First-principles data

Calculations on a neutral Te vacancy defect (v_Te) (next to 3 Ge and 3 Y) in YGe2InTe5 (space group P3m1) (36-site supercell, all Δμ = 0 relative to the elemental phases) with PET-OMat-S (machine-learned potential) (remark: doubtful: it includes the strain energy of another functional's geometry) yield an E_f of 2.27 eV.

Calculations on a neutral O vacancy in wurtzite ZnO (space group P63mc) (36-atom cell, Zn-rich) with PET-OMat-S+D3(BJ) (machine-learned potential) yield an E_f of 0.91 eV.

Calculations on a neutral Al-on-Cu antisite in CuAl2SiN4 (space group P-6m2) (32-atom cell, from the pure elements) with PET-MAD-S 1.6 (machine-learned potential) yield an E_f of -5.18 eV.

With PET-OMat-S (machine-learned potential), we obtain for a neutral N vacancy defect (v_N) (next to 3 Al and 3 Y) in YInAlN3 (space group P3m1) (24-site supercell, all Δμ = 0 relative to the elemental phases) an E_f of 3.73 eV.

With PET-OMAD-S (machine-learned potential), we obtain for a neutral Ge vacancy defect (v_Ge) in Ca2Pd3Ge (space group R-3m) (24-site supercell, all Δμ = 0 relative to the elemental phases) an E_f of 2.44 eV.

With SevenNet-l3i5+D3(BJ) (machine-learned potential), we obtain for a neutral Sn interstitial in TiSnSe4 (space group P3m1) (24-atom cell, from the pure elements) an E_f of 0.05 eV.

Calculations on a neutral Si-on-Ge antisite in GeSiO4 (space group Cmmm) (24-atom cell, from the pure elements) with PBE yield an E_f of -2.94 eV.

Calculations on a neutral As-on-Al antisite (next to 4 Sb) in In4Al4As3Sb5 (space group Cm) (48-atom cell, from the pure elements) with MACE-MPA-0+D3(BJ) (machine-learned potential) yield an E_f of 1.08 eV.

Calculations on a neutral Ga vacancy in GaAlP2 (space group P3m1) (36-atom cell, from the pure elements) with SevenNet-0 (machine-learned potential) yield an E_f of 2.92 eV.

Calculations on a neutral Ge interstitial in Sn3Ge3N8 (space group R3) (28-atom cell, from the pure elements) with PBE+D3 (remark: doubtful: it includes the strain energy of another functional's geometry) yield an E_f of 3.18 eV.

Calculations on neutral interstitial H (H_i) in Si3As4 (space group P-43m) (silicon-rich, 28 atoms/cell) with LAK (remark: doubtful: it includes the strain energy of another functional's geometry) yield an E_f of 1.85 eV.

With rev-vdW-DF2, we obtain for a neutral Se vacancy defect (v_Se) (site 1 of 5) in Ge2InSbSe5 (space group P3m1) (36-site supercell, all Δμ = 0 relative to the elemental phases) an E_f of 1.57 eV.